Simulation summary

r²SCAN predicts that oxygen interstitial close to the amorphous HfO2/amorphous In2O3 interface (0.0 Å into the amorphous HfO2 from interface 1, bonded to 1 Hf + 2 O at charge +2, bonded to 2 Hf + 1 In at charge -2) (remark: one site in one model; not converged with the cell's size; the same calculation in HSE06 missed its lab check) has a (+2/+1) charge transition level above the a-In2O3 VBM of 0.10 eV.